| compound | symmetry | system | method | volume per atom [A^3/atom] |
|---|---|---|---|---|
| InSbO4 | Cmcm | - | r2SCAN | 14 |
| PoSe3 | Im-3m | +1.5% biaxial strain in the (001) plane | r2SCAN | 26 |